1. clean (001) face of HfO2 in the monoclinic phase, surface Hf atom (bonded to 5 O, and to P of the adsorbate; 0.9 Å below the adsorbate-free surface's top heavy atom) beside intact adsorbed PH3, surface coverage 0.95 nm⁻²: HSE06 ΔSCF on r2SCAN+rVV10 geometries (remark: its lab check passed, but had no case like this; the surface is metastable, as it has a lower form; less sure for a transition metal in a compound) Hf 4f7/2 BE shift from the substrate signal -0.05 eV